| compound | symmetry | case | functional | result | experimental value |
|---|---|---|---|---|---|
| MnRhO₅Se | P2₁/c | - | r²SCAN+U+rVV10 | volume 11.3 Å3/atom | - |
| Cd₄CuO₅ | P-1 | - | r²SCAN+U | max. atomic moment 0.67 Bohr magnetons; μ_0M_s 0.00 T; energy change from FM to the most stable non-FM ordering -1 meV per magnetic atom | - |
| AlGaFe | Fdd2 | spin-restricted | r²SCAN | D_calc 6.72 g cm⁻³; cohesive energy 3.77 eV/atom | - |
| Ga₃Mn₄Mo₂C₃ | Cmcm | spin-restricted | r²SCAN | enthalpy of formation 0.04 eV/atom | - |
| Cr₂YSe₄ | I4₁/amd | - | r²SCAN | D_calc 5.43 g cm⁻³; energy relative to competing phases 131 meV per atom; cohesive energy 4.20 eV/atom; total DOS at the Fermi energy 0.62 per eV per atom | - |
| InCu₄Y | Cmmm | - | r²SCAN | total magnetic moment per atom 0.00 μB per atom | - |
| InMg₃N₃ | R-3m | - | r²SCAN | D_calc 4.21 g cm⁻³; cohesive energy 3.78 eV/atom | - |
| LaCu₃O₅C | P2₁/c | - | r²SCAN+rVV10 | total magnetic moment per atom 0.00 μB per atom | - |
| MgSi₃S₂ | R-3m | - | r²SCAN | calculated Eg 1.14 eV | - |
| stannite ZnAg₂SiS₄ | - | - | r²SCAN+rVV10 | B0 72 GPa | - |
| KPF₆ | R-3 | (01-12) facet | r²SCAN | specific surface energy 0.19 J m⁻² | - |
| Sr₂As₃O₉I | P-3 | - | r²SCAN+rVV10 | B0 56 GPa | - |
| BiSb₂Se₅ | P-3m1 | - | r²SCAN+rVV10 | enthalpy of formation -0.29 eV/atom | - |
| InScSr₃Sb₄ | Pmn2₁ | - | HSE06 | enthalpy of formation -0.98 eV/atom | - |
| SnAlAsO₄ | P2₁/c | - | r²SCAN+rVV10 | calculated Eg 2.68 eV | - |
| CuPd₅V₃ | Imm2 | double counting: fixed, bands: pbesol, kelvin: 600 | PBEsol+DMFT at 600 K with a fixed double counting, paramagnetic | DMFT bandgap Eg in the PM phase 0.0 eV; effective mass enhancement from dynamical mean-field theory 1.47; DMFT Sommerfeld coefficient per mole of formula units 25.2 mJ/(mol K²); DMFT long-time local moment along one axis in the paramagnetic state, maximum over sites 0.65 Bohr magnetons; largest equal-time local moment ⟨m_z²⟩^(1/2) from dynamical mean-field theory (DMFT) 2.11 Bohr magnetons | - |
| V₂ZrO₆ | C2/m | - | r²SCAN+U | D_calc 4.74 g cm⁻³; energy relative to competing phases 64 meV per atom | - |
| Fe₁₀Mo₂Sm | Immm | - | r²SCAN | enthalpy of formation 0.08 eV/atom | - |
| YSm₂LiTe₅ | Cmc2₁ | - | r²SCAN+rVV10 | volume 31.1 Å3/atom | - |
| NiCu6Sn | Pmmn | - | r²SCAN | enthalpy of formation 0.00 eV/atom | - |
| Bi₂CdAu₂Cs₂ | C2/m | - | HSEsol | calculated Eg 1.66 eV | - |
| BaGeBi2 | I-42d | (112) surface | r²SCAN+rVV10 | specific surface energy 0.44 J m⁻² | - |
| Ni₂B | Cmce | - | r²SCAN | calculated Eg 0.00 eV | Ni2B (I4/mcm): band gap 0 eV (metallic, no gap) |
| Sc₃B₄C | C2/m | - | r²SCAN | D_calc 3.73 g cm⁻³; energy relative to competing phases 41 meV per atom; cohesive energy 6.34 eV/atom; total DOS at the Fermi energy 0.30 per eV per atom | - |